We ran DFT-HSE06 on α-PbO2-type tin dioxide and found that its longest distance from Sn to its first shell of neighbours is 2.106 Å.

When rhombohedral Pb3Nb2O8 in R-3m is calculated with SG4, the hole mass (harmonic mean over directions) is 0.879 m_e.

We ran vdW-DF-cx on tetragonal SrMoS4 in I4_1/amd and found that its hole mass (harmonic mean over directions) is 2.066 m_e.

When monoclinic tristrontium tungstate in C2/m is calculated with LAK, the mean electron effective mass is 1.00 m_e.

We ran DFT-PBEsol on cubic CrIr2Sn in Fm-3m and found that its density of states within about 0.2 eV of the Fermi level is 0.712 states/eV per atom, its mean Fermi velocity is 2.289 10⁵ m/s, its spin polarisation near the Fermi level is 78.02 % and its largest spin moment on one atom is 2.974 μB.

When orthorhombic AlIn2N2P in Imm2 is calculated with DFT-HSE06 (remark: doubtful: it includes the strain energy of another functional's geometry), the formation energy is -0.34 eV/atom.

When triclinic C18H10S4 in P-1 (under 2 GPa pressure) is calculated with GW (G0W0@r²SCAN), the theoretical smallest direct gap is 1.886 eV.

We ran DFT-HSE06 on orthorhombic YTaIr2Sb2 in Pmn2_1 and found that its theoretical smallest direct gap is 1.811 eV.

We ran DFT-PBEsol on orthorhombic Rb2FeSe2 in Ibam and found that its bulk modulus is 22 GPa.

We ran rVV10 on monoclinic C4H9N in P2_1/c (+2.25% [100]/[010] shear strain) (remark: doubtful: the cell may not be fully relaxed) and found that its mean electron effective mass is 1.30 m_e.

When trigonal yttrium(III) selenide in P-3m1 (+2.25% [1-100]/[0001] shear strain) is calculated with HISS, the theoretical band gap is 2.13 eV.

We ran DFT-r2SCAN on Mg2Y2O5 in P63/mmc and found that its elastic constant C33 is 204.4 GPa, its elastic constant C44 is 52.67 GPa, its Poisson's ratio (Hill average) is 0.320, its longitudinal speed of sound in a polycrystal is 7.039 km/s, its transverse speed of sound in a polycrystal is 3.621 km/s and its elastic Debye temperature is 499.0 K.